Computed values

According to PET-OMAD-S+D3(BJ) (machine-learned potential), Cd2Hg2Cl3I5 in Pmm2 (remark: doubtful: it relaxed to a cell whose proportions differ from the given one's by over 8%) has a volume of 32 Å3/atom.